Computed values

compound  symmetry  case  functional  remark  result  measured
Zr₂ScP  Cmcm, No. 63  -  HSE06  -  density of states N(E) averaged over approximately EF ± 0.2 eV 0.674 states/eV per atom  -
Ga₂Cu₃Sc(101̄0) surface  P6₃/mmc, No. 194  10.7 Å thick layer  PBEsol  -  density of states N(E) averaged over approximately EF ± 0.2 eV 0.482 states/eV per atom  -
AlAg(0 0 1) surface  Fd3̄m, No. 227  8.0 Å thick layer  HISS  -  density of states N(E) averaged over approximately EF ± 0.2 eV 0.342 states/eV per atom  -
Ag₃Pd₂Mg₃(101̄0) surface  P6̄2m, No. 189  12.6 Å thick layer  HSE06  -  density of states N(E) averaged over approximately EF ± 0.2 eV 0.268 states/eV per atom  -
FeVTa₂  P4/mmm, No. 123  -  LDA  -  density of states N(E) averaged over approximately EF ± 0.2 eV 0.722 states/eV per atom; Fermi-surface average of vF 3.464 10⁵ m/s; largest local magnetic moment (spin contribution) 0.001 μ_B  -
Al₂Ga₃Y(101̄0) surface  P3̄m1, No. 164  7.8 Å thick layer  LDA  -  density of states N(E) averaged over approximately EF ± 0.2 eV 0.382 states/eV per atom  -
ZrHf₄C₂N₃(1 0 0) surface  C2/m, No. 12  14.0 Å thick layer  PBEsol  -  density of states N(E) averaged over approximately EF ± 0.2 eV 0.286 states/eV per atom  -
Mn₆V₅Ge(0 1 0) surface  Cmmm, No. 65  6.0 Å thick layer  BEEF-vdW  doubtful  density of states N(E) averaged over approximately EF ± 0.2 eV 1.045 states/eV per atom; spin polarization near the Fermi level -40.42 %  -
Ga₂Au₂ScY(112̄0) surface  P3̄m1, No. 164  6.6 Å thick layer  PBEsol  -  density of states N(E) averaged over approximately EF ± 0.2 eV 0.822 states/eV per atom  -
W2MoCrN4  P-6m2  (11-20) surface, 7.0 Å film  r²SCAN+rVV10  -  density of states N(E) averaged over approximately EF ± 0.2 eV 0.511 states/eV per atom  -
MoW₂Ge₃Si₃(1 1 0) surface  I4mm, No. 107  6.9 Å thick layer  r2SCAN  -  density of states N(E) averaged over approximately EF ± 0.2 eV 0.653 states/eV per atom  -
Zr4GeC2As  P-6m2  (11-20) surface, 8.4 Å film  PBEsol  -  density of states N(E) averaged over approximately EF ± 0.2 eV 0.417 states/eV per atom  -
CuRu₃Ta₂Ti₂(112̄0) surface  R3m, No. 160  8.7 Å thick layer  HSE06  -  density of states N(E) averaged over approximately EF ± 0.2 eV 0.485 states/eV per atom  -
La₂MgN₂(1 1 0) surface  I4/mmm, No. 139  10.6 Å thick layer  HSE06  -  density of states N(E) averaged over approximately EF ± 0.2 eV 0.263 states/eV per atom  -
Rh2NiZn3  P-3m1  (10-10) surface, 7.2 Å film  HSE06  -  density of states N(E) averaged over approximately EF ± 0.2 eV 0.519 states/eV per atom  -
PdV₄(0 1 0) surface  Fmmm, No. 69  8.5 Å thick layer  HSE06  -  density of states N(E) averaged over approximately EF ± 0.2 eV 0.837 states/eV per atom  -
V3W6Cr2  C2/m  (110) surface, 4.2 Å film  r²SCAN+rVV10  -  density of states N(E) averaged over approximately EF ± 0.2 eV 1.152 states/eV per atom  -
Ir₆Zr₂B(1 1 1) surface  Fm3̄m, No. 225  4.6 Å thick layer  r2SCAN  -  density of states N(E) averaged over approximately EF ± 0.2 eV 0.659 states/eV per atom  -
Al₅Sc₄Mg(1 0 1) surface  P4/mmm, No. 123  9.3 Å thick layer  LDA  -  density of states N(E) averaged over approximately EF ± 0.2 eV 0.922 states/eV per atom  -
In₃AuBa(1 0 0) surface  I4mm, No. 107  7.1 Å thick layer  r²SCAN+D3(BJ)  doubtful  density of states N(E) averaged over approximately EF ± 0.2 eV 0.501 states/eV per atom  -
Mg3Y3AuCu2  P-62m  (10-10) surface, 19.2 Å film  HSE06  -  density of states N(E) averaged over approximately EF ± 0.2 eV 0.711 states/eV per atom  -
Hf₅CN₄(0 0 1) surface  I4/mmm, No. 139  11.3 Å thick layer  HSE06  -  density of states N(E) averaged over approximately EF ± 0.2 eV 0.278 states/eV per atom  -
Hg₂CdTe₃(1 1 0) surface  F222, No. 22  7.5 Å thick layer  HSE06  -  density of states N(E) averaged over approximately EF ± 0.2 eV 0.134 states/eV per atom  -
SnFeRuZr(1 1 0) surface  F4̄3m, No. 216  6.7 Å thick layer  r²SCAN+rVV10  -  density of states N(E) averaged over approximately EF ± 0.2 eV 0.695 states/eV per atom; spin polarization near the Fermi level -33.35 %; largest local magnetic moment (spin contribution) 2.666 μ_B  -
MoTa₃N₄(1 1 0) surface  P2/m, No. 10  5.0 Å thick layer  HSE06  -  density of states N(E) averaged over approximately EF ± 0.2 eV 0.314 states/eV per atom  -
Co₂RhSc₃  P4/mmm, No. 123  -  r2SCAN  doubtful  density of states N(E) averaged over approximately EF ± 0.2 eV 0.304 states/eV per atom  -
Zn₂Au₅(0 0 1) surface  C2/c, No. 15  11.0 Å thick layer  r2SCAN  -  density of states N(E) averaged over approximately EF ± 0.2 eV 0.278 states/eV per atom  -
Pd₂ZrSr(1 1 0) surface  P4/mmm, No. 123  7.2 Å thick layer  LDA  doubtful  density of states N(E) averaged over approximately EF ± 0.2 eV 0.625 states/eV per atom  -
FeNi₃  R3̄m, No. 166  -  HSE12s  -  density of states N(E) averaged over approximately EF ± 0.2 eV 0.272 states/eV per atom; spin polarization near the Fermi level -29.50 %; largest local magnetic moment (spin contribution) 3.310 μ_B  FeNi3 (phase not stated): ordered moment = 2.97 μB (for Fe, ordered alloy, order about 0.9 assumed, neutron diffraction)
Zr3Ti3SiAs2  P-62m  (10-10) surface, 6.0 Å film  r2SCAN  -  density of states N(E) averaged over approximately EF ± 0.2 eV 1.126 states/eV per atom  -
SnGa₂ZnSr(1 0 0) surface  Imm2, No. 44  8.9 Å thick layer  rMS-RPBEl  doubtful  density of states N(E) averaged over approximately EF ± 0.2 eV 0.345 states/eV per atom  -
W₄VNb₅(1 0 1) surface  P4/mmm, No. 123  6.3 Å thick layer  HSE06  -  density of states N(E) averaged over approximately EF ± 0.2 eV 0.768 states/eV per atom  -